diamond cubic elemental silicon (Fd-3m, #227), silicon self-interstitial next to substitutional bismuth, 0 charge state, S = 1/2, symmetry close to Cs / PBEsol on HSE06 geometries / net spin on all the Bi atoms 0.30 electrons / net spin on all the Si atoms 0.70 electrons